Calculations on Y₂CuAs [Amm2] with r²SCAN yield a closest Cu–As contact distance of 2.59 angstrom, a closest Y–As contact distance of 2.95 angstrom and a closest Y–Cu contact distance of 2.95 angstrom. Calculations on Co2Sn3Te3 [R-3] with r²SCAN yield a closest Co–Sn contact distance of 2.51 angstrom and a closest Co–Te contact distance of 2.53 angstrom. Calculations on Cs₃Cd(NO₃)I₄ [Pnma] with r2SCAN+rVV10 yield a zz component of the Cd electric-field-gradient tensor in its principal axis system of 2.52 ×10²¹ V/m², an asymmetry parameter of the electric field gradient at Cd of 0.47, a zz component of the N electric-field-gradient tensor in its principal axis system of -0.167 ×10²¹ V/m², an asymmetry parameter of the electric field gradient at N of 0.05, an unsigned quadrupole coupling constant (QCC) of N of 0.083 MHz and a highest pure quadrupole resonance frequency of nitrogen of 0.063 MHz. With r²SCAN, we obtain for Sc₈NSe₃S₃ [R3̄m] a plasma frequency ωp of 2.24 eV, an rms Fermi velocity ⟨v_F²⟩^(1/2) of 2.98 ×10⁵ m/s, a λ × ρ0 of 31.9 ×10⁻¹⁶ Ω m², a min. plasma freq. of 1.49 eV, a largest principal plasma frequency of 2.53 eV and a product of bulk resistivity and mean free path (ρ0λ) along the optimal axis of 25.1 ×10⁻¹⁶ Ω m².